Calculated properties

At the r2SCAN+rVV10 level, the TiN/Al0.67Sc0.33N/TiN stack in short circuit ((0001)-oriented wurtzite film, Ti-terminated (111) electrodes) (8 cation planes thick, ordered alloy with zigzag chains of the rarer cation, rock-salt TiN strained to fit the film, abrupt single-domain model, with 1/3 N removed and 1/3 O added for each outermost cation at its top interface, polarized away from the top interface, planes counted from the interface that the polarization points away from) (remark: not checked against measurements; the electrode is strained by up to 5.6%) shows a mean cation Bader charge in cation plane 7 of 2.22 e and a mean cation Bader charge in cation plane 8 of 1.73 e.